DFT results

Experiment gives CoFe (Pm-3m) a saturation moment per atom of 2.35 μB (CuZn type, 0 K, ordered state). According to r2SCAN, α′-CoFe has a net magnetic moment of 2.41 μB per atom.
According to rVV10, InS (indium sulfide) in C2/m has a highest zone-centre vibration of the computed cell of 285.7 cm⁻¹.
In experiments on unstrained SiC (phase not stated), the static permittivity is 10 (at high frequency). According to r2SCAN+D4, 2H-SiC (shear strain of +1.5% between the [1-100] and [11-20] directions) has a static dielectric constant of 10.0.
At the HSE06+D3 level, InSiTe3 in P-31m ((0001) in-plane biaxial strain of +2.4%) shows a strain normal to the (0001) plane of -1.476 %.
According to MACE-MPA-0 (machine-learned potential), Ba2LaTaO6 in C2/m has a formation energy of -3.25 eV per atom.
According to SCAN+rVV10, Hf2ZrGeO8 in C222 has a volume of 12.9 Å³ per atom.
At the LDA level, InAl2BSb4 in R3m shows a formation energy of 0.14 eV per atom.
According to TASK, Sc2GaAlN4 (scandium gallium aluminum nitride) in P3m1 has a calculated smallest direct gap of 3.995 eV.
According to PBEsol+D3(BJ)+SOC, GeH3Cl in Cmc21 (at 4 GPa) has a volume of 11.8 Å³ per atom.
According to HSE06, MgAlGaSnAs4 in I-4 has a lowest optical phonon at the zone centre (negative if imaginary) of 76.98 cm⁻¹.
According to TM, the Ti-Ta-W compound TiTa2W3 in Amm2 (remark: doubtful: it includes the strain energy of another functional's geometry) has a formation energy of -0.04 eV per atom.
At the PET-MAD-S 1.6 (machine-learned potential) level, Ga3AlPBi3 in Pmm2 shows a volume of 28.7 Å³ per atom.
According to DD-r2SCANH, ZnAlBO4 in I-4 ((001) in-plane biaxial strain of +1.6%) has a calculated band gap of 7.91 eV.
According to PET-MAD-S 1.6 (machine-learned potential), AgCuSn2 in P4/mmm has an elastic constant C11 of 99.50 GPa, an elastic constant C12 of 52.63 GPa, an elastic constant C13 of 54.89 GPa, an elastic constant C33 of 99.00 GPa and an elastic constant C44 of -5.88 GPa.
According to PBEsol0, BaZrSb2O8 in P-3m1 has a volume of 17.5 Å³ per atom.
According to r2SCAN-L, VNbSiGe in Pmm2 (on the lattice of TiNbSiGe) has a density of states within about 0.2 eV of the Fermi level of 0.706 states/eV per atom and a mean Fermi velocity of 4.253 10⁵ m/s.
According to mBEEF, the Ti-Pt-Pd compound TiPtPd2 in P4/mmm has a formation energy of -0.84 eV per atom.
At the mBEEF level, Fe3Ni5 in P2/m shows a density of states within about 0.4 eV of the Fermi level of 0.697 states/eV per atom, a spin polarisation near the Fermi level of -60.30 % and a largest spin moment on one atom of 3.027 μB.
According to r2SCAN, Rb2PtSe2 (rubidium platinum selenide) in Immm (+3.6% biaxial strain parallel to (100), zero out-of-plane strain) has a lowest optical phonon at the zone centre (negative if imaginary) of 44.10 cm⁻¹, a mean electronic relative permittivity of 5.188 and a long-wavelength refractive index (mean over directions) of 2.278.
According to r2SCAN+D4, tetragonal BaO2 (-0.75% [110] uniaxial strain) has an energy relative to the unstrained cell of 0.541 meV/atom and a uniaxial stress, positive in tension of -1.103 GPa.
At the PBEsol level, K2NaH2F in Cm shows a calculated band gap of 3.15 eV.
According to PET-OMat-S (machine-learned potential), Li2AuH5 in I4mm (remark: without LO-TO splitting) has a highest zone-center phonon frequency of 2018 cm⁻¹.
At the PET-OMat-S (machine-learned potential) level, the Rh-Cu-Zn compound RhCu2Zn4 in I4/mmm shows a bulk modulus of 110 GPa.
According to PET-MAD-S 1.6 (machine-learned potential), the Hf-Mg compound HfMg5 in Cmmm has a volume of 22.0 Å³ per atom.